DFT results

Formula & Case & Method & Remark & ΔBE(Zr 3d5/2) vs. the substrate peak [eV] & Initial-state term of ΔEB(Zr 3d5/2) relative to the substrate line [eV] & ΔBE_final(Zr 3d5/2) vs. substrate peak [eV] \\
\hline
bare monoclinic-phase ZrO₂ (1̄11) substrate & surface Zr atom (bonded to 6 O, and to N of the adsorbate; 0.9 Å below the adsorbate-free surface's top heavy atom) beside intact adsorbed trisilylamine, at a coverage of 0.75/nm² & r2SCAN ΔSCF on r2SCAN+rVV10 geometries & its lab check passed, but had no case like this; at best metastable, as a reacted form is lower; less sure for a transition metal in a compound & -0.07 & -0.07 & 0.00 \\